| formula | space group | functional | result |
|---|---|---|---|
| CaO2 | Pa-3 | r2SCAN | K0 101 GPa |
| double perovskite Ba₂ZnMoO₆ | - | HSE06 | calculated direct gap Eg^dir 3.69 eV; calculated band gap with SOC 3.60 eV |
| Sc₆NiTe₂ | P-62m | r2SCAN+rVV10 | volume per atom 21.4 Å³ per atom |
| BaTe4O9 | C2/c | HSE06 | ΔEf -1.32 eV/atom |